{"compound": "hexagonal AgMg3", "space_group": "P63/mmc", "system": "(0001) face, film 7.3 angstroms in thickness", "method": "SevenNet-l3i5 (machine-learned potential)", "surface energy σ [J m-2]": 0.51}
{"compound": "cubic HfSiV2", "space_group": "Fm-3m", "system": "(110) face, film 4.3 angstroms in thickness", "method": "MACE-MPA-0 (machine-learned potential)", "surface energy σ [J m-2]": 1.62}
{"compound": "orthorhombic Al2AsGaP2", "space_group": "Imm2", "system": "(010) face, film 5.9 angstroms in thickness", "method": "MACE-MPA-0 (machine-learned potential)", "surface energy σ [J m-2]": 0.72}
{"compound": "MnP-type palladium monogermanide", "system": "(010) face, film 3.6 angstroms in thickness", "method": "DFT (PBEsol)", "remark": "doubtful: it includes the strain energy of another functional's geometry", "surface energy σ [J m-2]": 1.16}
{"compound": "tetragonal Be2CaGe2", "space_group": "P4/nmm", "system": "(100) face, film 8.1 angstroms in thickness", "method": "PBEsol+D3", "remark": "doubtful: it includes the strain energy of another functional's geometry", "surface energy σ [J m-2]": 1.28}
{"compound": "monoclinic ordered Zr0.5Ti0.5Si2", "space_group": "P21/m", "system": "(010) face, film 7.3 angstroms in thickness", "method": "r2SCAN+rVV10", "remark": "doubtful: it includes the strain energy of another functional's geometry", "surface energy σ [J m-2]": 1.83}
{"compound": "orthorhombic PbS2Sn", "space_group": "Pmc21", "system": "(110) face, film 11.9 angstroms in thickness", "method": "MACE-MPA-0 (machine-learned potential)", "surface energy σ [J m-2]": 0.15}
{"compound": "anti-CdCl2-type dicesium oxide", "space_group": "R-3m", "system": "(11-20) face, film 10.3 angstroms in thickness", "method": "optB88-vdW", "remark": "doubtful: it includes the strain energy of another functional's geometry", "surface energy σ [J m-2]": 0.37}